Computed values

the VW₃ (211) surface in Fm3̄m was studied in r2SCAN, where its surface energy per unit area equals 3.7 J m⁻².